{"compound": "Rb3BP2", "space_group": "C2/c", "method": "r2SCAN+rVV10", "formation energy per atom [eV per atom]": -0.5}
{"compound": "vacancy-ordered double perovskite cesium hexabromopalladate(IV)", "space_group": "Fm-3m", "method": "DFT (r2SCAN)", "theoretical smallest valence-to-conduction band separation at the same k-point [eV]": 0.91}
{"compound": "potassium ferrite", "space_group": "Pna21", "method": "r2SCAN+U+rVV10", "density [g/cm³]": 3.35}
{"compound": "Li2AuAl", "space_group": "F-43m", "method": "the RPA on formation and cohesion (on PBEsol's orbitals)", "E_coh (RPA) [eV per atom]": 2.82, "energy of formation from the elements within the RPA [eV per atom]": -0.49}